RPBE at r2SCAN's lattice predicts that N_Si–Niᵢ in diamond cubic elemental silicon (Cs geometry, charge q = +1) (remark: the structure may be metastable in r2SCAN; further local modes may be missing) has a mean bond length d_N–Si from the defect N to its 3 nearest Si atoms (64-atom host supercell, 1×1×1 k-mesh) of 1.929 Å.